Calculated properties

[r2SCAN+D3(BJ)] NbMoS2Se2 (space group Imm2): density of electronic states g(E) within roughly 0.4 eV on either side of the Fermi level = 0.349 states/eV per atom
[hybrid DFT (HSE06)] HfGe2SiO8 (space group Pm), Sb substituting for Si, 1 in 4: calculated largest energy gap near the Fermi level = 3.192 eV, calculated gap between the highest occupied and lowest unoccupied levels = 0.000 eV
[hybrid DFT (HSE06)] perovskite ZnGeO3 (space group Pnma), Te_Zn, 1-in-8 replacement (remark: doubtful: it includes the strain energy of another functional's geometry): ΔE_sub = 5.2 eV
[hybrid DFT (HSE06)] Ta7Ir (space group Pm-3), V_Ir^{0}, 32-atom supercell, Ta-rich conditions (remark: doubtful: it includes the strain energy of another functional's geometry): formation energy E_f = 4.0 eV
[DFT (r2SCAN)] Mg5Y (space group P4/mmm) (remark: doubtful): density of electronic states g(E) within roughly 0.2 eV on either side of the Fermi level = 0.490 states/eV per atom
[hybrid DFT (HSE06)] L21 ScCu2Al(110), d_slab = 8.7 Å: WF = 3.9 eV
[DFT (PBEsol)] Ti2Pt2In(100) (space group P4/mbm), d_slab = 3.7 Å: WF = 4.3 eV
[hybrid DFT (HSE06)] CaPdZnGa (space group R3m): density of electronic states g(E) within roughly 0.2 eV on either side of the Fermi level = 0.393 states/eV per atom, mean carrier speed at the Fermi energy = 7.341 10⁵ m/s